First-principles data

- Pd7Sn3 (space group No. 12): HSE03 D(E) averaged from about 0.2 eV below to about 0.2 eV above EF 0.346 states/eV per atom
- Nb6WFe (space group No. 38): DFT-r2SCAN V/N 16.7 Å3/atom